{"formula": "Mg in place of one Rh atom 2.2 Å below the stepped Rh(211) surface", "xc": "rev-vdW-DF2", "height of the magnesium atom over the uppermost atoms of the pristine surface [Å]": -2.24, "off-site displacement of Mg [Å]": 0.01, "Mg–Rh NN distance [Å]": 2.62, "Bader effective charge of Mg [e]": 1.52, "maximum displacement of the host atoms [Å]": 0.04}